{"formula": "Li3AgAuH5", "sg": "Imm2", "xc": "PBE+D3(BJ)", "formation energy per atom [eV atom⁻¹]": -0.15}
{"formula": "KNa₄AgSb₂", "sg": "R3̄m, No. 166", "xc": "DFT (PBEsol)", "formation energy per atom [eV atom⁻¹]": -0.37}